DFT results

r²SCAN+SOC run on TaMoSiC3 (P3m1, No. 156), Ge_C (next to 3 Mo and 1 Ta), on 1 of 12 sublattice sites (remark: doubtful: the average over energy may be far from the value at the Fermi level itself, and can even change the other way) finished: density of states within about 0.4 eV of the Fermi level = 0.307 states/eV per atom
PBEsol run on MoAl2 (Cmcm, No. 63), Al_Mo×, 36 atoms per supercell finished: density of states within about 0.4 eV of the Fermi level = 0.267 states/eV per atom
PBEsol run on palladium monoselenide (PdSe) (P4_2/m, No. 84), Hf_Pd (site 1 of 3), on 1 of 16 sublattice sites finished: density of states within about 0.4 eV of the Fermi level = 0.234 states/eV per atom
LDA run on Sc4BiTe3 (I4/mmm), Pb substituting for Bi, 1 in 4 finished: density of states within about 0.4 eV of the Fermi level = 0.691 states/eV per atom
HSE06 run on TaFeAs (Pnma, No. 62), Mo_Ta, on 1 of 8 sublattice sites finished: density of states within about 0.4 eV of the Fermi level = 0.284 states/eV per atom
HSE06 run on Pb2CdSnTe4 (P4mm, No. 99), Cl_Te (next to 1 Cd, 1 Pb and 4 Sn), on 1 of 16 sublattice sites finished: density of states within about 0.4 eV of the Fermi level = 0.116 states/eV per atom
PBEsol run on V3Co (Pm-3n), Au substituting for Co, 1 in 8 finished: density of states within about 0.4 eV of the Fermi level = 1.148 states/eV per atom
HSE06 run on CuGa2Te4 (P-42m, No. 111), Ga_Cu×, 28 atoms per supercell finished: density of states within about 0.4 eV of the Fermi level = 0.309 states/eV per atom
r2SCAN run on Ba3SrPt3 (R-3, No. 148), Va_Ba×, 28 atoms per supercell finished: density of states within about 0.4 eV of the Fermi level = 0.477 states/eV per atom
HSE06 run on Al8C3N4 (R-3m, No. 166), Sn_Al (next to 1 C and 3 N), on 1 of 24 sublattice sites finished: density of states within about 0.4 eV of the Fermi level = 0.038 states/eV per atom
r2SCAN run on ZrAuCu4 (F-43m, No. 216), Va_Zr×, 24 atoms per supercell finished: density of states within about 0.4 eV of the Fermi level = 0.448 states/eV per atom
r²SCAN+rVV10 run on La6Ir2PtNi (R3, No. 146), Va_Ir× (next to 6 La and 1 Ni), 30 atoms per supercell finished: density of states within about 0.4 eV of the Fermi level = 0.827 states/eV per atom
LDA run on Ag8CuIn5 (P3m1, No. 156) finished: density of states within about 0.4 eV of the Fermi level = 0.321 states/eV per atom
rev-vdW-DF2 run on Ta4NbW11 (P-4m2, No. 115), Hf_W (site 2 of 7), 9.09% Hf-doped finished: density of states within about 0.4 eV of the Fermi level = 0.637 states/eV per atom
TM run on V3Cr5 (Cmmm, No. 65), Mn_V (site 1 of 2), on 1 of 12 sublattice sites finished: density of states within about 0.4 eV of the Fermi level = 0.706 states/eV per atom
r²SCAN+rVV10 run on Co5NiS8 (I-4m2, No. 119), Ni_S× (next to 3 Co and 1 Ni), 28 atoms per supercell finished: density of states within about 0.4 eV of the Fermi level = 0.717 states/eV per atom
MGGAC run on CaLaPd5As2 (P4/mmm), neutral Pd vacancy (12-fold site), 36-atom cell finished: density of states within about 0.4 eV of the Fermi level = 0.367 states/eV per atom
HSE06 run on Mn2CrGeS6 (R3, No. 146), Cu_i×, 30 atoms per supercell finished: density of states within about 0.4 eV of the Fermi level = 0.277 states/eV per atom, spin polarisation near the Fermi level = 31.62 %, net spin moment of the cell = 33.85 μB, largest spin moment on one atom = 4.352 μB
LDA run on Sr2FeNiO6 (Fm-3m), neutral Ni vacancy, 40-atom cell finished: density of states within about 0.4 eV of the Fermi level = 0.754 states/eV per atom, net spin moment of the cell = 17.02 μB, largest spin moment on one atom = 2.475 μB
MS-B86bl run on MgScRhPt (P-42m) finished: density of states within about 0.4 eV of the Fermi level = 0.353 states/eV per atom
r2SCAN run on MnCoSi2 (P4/mmm), neutral Co-on-Mn antisite, 32-atom cell finished: density of states within about 0.4 eV of the Fermi level = 0.363 states/eV per atom
HSE06 run on Ba3InO (R-3m, No. 166), Sn_In, on 1 of 7 sublattice sites finished: density of states within about 0.4 eV of the Fermi level = 0.627 states/eV per atom
r²SCAN+rVV10 run on NbAu2 (P6/mmm, No. 191), Mn_Au, on 1 of 18 sublattice sites finished: density of states within about 0.4 eV of the Fermi level = 0.423 states/eV per atom, spin polarisation near the Fermi level = -24.98 %, largest spin moment on one atom = 3.904 μB
HSE06 run on Pd5Se4 (P21/c) finished: density of states within about 0.4 eV of the Fermi level = 0.329 states/eV per atom